Calculated properties

Within r2SCAN+U, Cs2Fe(SO4)F2 in P2_1/m, monoclinic (remark: the magnetic order is undecided) is found to have a net magnetic moment of 0.40 μB/atom.
RhSn2 in Cmce, orthorhombic was studied in DFT-r2SCAN, where its bulk modulus equals 116 GPa.